Calculated properties

PBEsol gives ZrPbSr$_2$O$_6$ in P4/mmm an electron effective mass m* of 0.23 m0.